Calculated properties

Compound, Space group, Method, Reflectance at 450 nm [%], Reflectance at 550 nm [%], Reflectance at 633 nm [%], Reflectance at 650 nm [%]
NbCo₄Ag, F-43m, r²SCAN, 59, 57, 60, 61